crystal  space group  case  method  N-site substitutional solution enthalpy of H [eV]  N-site substitutional solution enthalpy of H at solute saturation [eV]  volume change per H atom substituting for N [Å³]
hafnium tantalum nitride (HfTaN₂)  Pbcm  single hydrogen impurity atom  r2SCAN  0.77  0.93  0.1